{"formula": "BeRbI₃", "sg": "No. 12", "xc": "r2SCAN+rVV10", "distance between the nearest beryllium and iodine atoms [Å]": 2.38, "distance between the nearest rubidium and iodine atoms [Å]": 3.73}
{"formula": "Ga₈Cu₄Y", "sg": "No. 139", "xc": "r2SCAN", "distance between the nearest copper and gallium atoms [Å]": 2.56, "distance between nearest gallium atoms [Å]": 2.67, "distance between the nearest yttrium and gallium atoms [Å]": 3.02}
{"formula": "Cr₂Tl₂SiTe₆", "sg": "No. 12", "xc": "r2SCAN+rVV10", "distance between the nearest silicon and tellurium atoms [Å]": 2.72, "distance between the nearest chromium and tellurium atoms [Å]": 2.74, "distance between the nearest thallium and tellurium atoms [Å]": 3.36}
{"formula": "NaC₁₀NF₁₄", "sg": "No. 2", "xc": "r2SCAN+rVV10", "distance between the nearest carbon and fluorine atoms [Å]": 1.32, "distance between the nearest carbon and nitrogen atoms [Å]": 1.40, "distance between the nearest sodium and fluorine atoms [Å]": 2.28}
{"formula": "In₂TiSc", "sg": "No. 123", "xc": "r2SCAN", "distance between nearest indium atoms [Å]": 3.07, "distance between the nearest scandium and titanium atoms [Å]": 3.07}
{"formula": "C12H18N8O6", "sg": "P-1", "xc": "r2SCAN+rVV10", "distance between the nearest hydrogen and nitrogen atoms [Å]": 1.02, "distance between the nearest carbon and hydrogen atoms [Å]": 1.08, "distance between the nearest oxygen and nitrogen atoms [Å]": 1.24, "distance between the nearest carbon and nitrogen atoms [Å]": 1.32}
{"formula": "Pd₅LaSb₂", "sg": "No. 71", "xc": "r2SCAN", "distance between the nearest palladium and antimony atoms [Å]": 2.58, "distance between the nearest lanthanum and palladium atoms [Å]": 3.35}
{"formula": "Mo₂RhCsO₈", "sg": "No. 164", "xc": "r2SCAN", "distance between the nearest molybdenum and oxygen atoms [Å]": 1.72, "distance between the nearest rhodium and oxygen atoms [Å]": 1.98, "distance between the nearest cesium and oxygen atoms [Å]": 3.26}
{"formula": "Y₂SiCl₂", "sg": "No. 166", "xc": "r2SCAN+rVV10", "distance between the nearest yttrium and chlorine atoms [Å]": 2.81, "distance between the nearest yttrium and silicon atoms [Å]": 2.84}
{"formula": "CdSm₂Ge₂", "sg": "No. 127", "xc": "r2SCAN", "distance between nearest germanium atoms [Å]": 2.50, "distance between the nearest cadmium and germanium atoms [Å]": 2.95, "distance between the nearest samarium and germanium atoms [Å]": 3.00}
{"formula": "In₃Pt₂Ba", "sg": "No. 12", "xc": "r2SCAN", "distance between the nearest platinum and indium atoms [Å]": 2.67, "distance between the nearest barium and platinum atoms [Å]": 3.37, "distance between the nearest barium and indium atoms [Å]": 3.46}
{"formula": "C₄H₄IN₃", "sg": "No. 64", "xc": "r2SCAN+rVV10", "distance between the nearest hydrogen and nitrogen atoms [Å]": 1.02, "distance between the nearest carbon and hydrogen atoms [Å]": 1.09, "distance between the nearest carbon and nitrogen atoms [Å]": 1.33, "distance between nearest carbon atoms [Å]": 1.39, "distance between the nearest carbon and iodine atoms [Å]": 2.09}